Calculated properties

Within RPBE on r2SCAN geometries, Os in solid solution in titanium disilicide in Fddd (rich limits from the elemental reference phases or the onset of spontaneous vacancy formation, neglecting secondary compound phases) (remark: not checked against measurements) is found to have an activation energy for interstitial diffusion at equilibrium under Ti-rich conditions, referenced to the most stable site of 2.48 eV and an activation energy for interstitial diffusion at equilibrium under Si-rich conditions, referenced to the most stable site of 3.98 eV. Dissolved Ge in Mo2C in Pbcn (rich limits set by the pure elements or spontaneous vacancies, ignoring other compounds) was studied in PBEsol on r2SCAN geometries (remark: not checked against measurements), where its activation energy for interstitial diffusion at equilibrium under Mo-rich conditions, referenced to the most stable site equals 3.10 eV and its activation energy for interstitial diffusion at equilibrium under C-rich conditions, referenced to the most stable site equals 3.40 eV. Within r²SCAN, Ir in solid solution in ditungsten carbide in P-31m (rich limits from the elemental reference phases or the onset of spontaneous vacancy formation, neglecting secondary compound phases) (remark: not checked against measurements) is found to have an activation energy for interstitial diffusion at equilibrium under W-rich conditions, referenced to the most stable site of 5.04 eV and an activation energy for interstitial diffusion at equilibrium under C-rich conditions, referenced to the most stable site of 5.08 eV. Within PBEsol on r2SCAN geometries, dissolved Ta in IrO2 in P42/mnm (rich limits set by the pure elements or spontaneous vacancies, ignoring other compounds) (remark: not checked against measurements; this route is in doubt) is found to have an activation energy for interstitial diffusion at equilibrium under Ir-rich conditions, referenced to the most stable site of 7.01 eV and an activation energy for interstitial diffusion at equilibrium under O-rich conditions, referenced to the most stable site of 9.67 eV.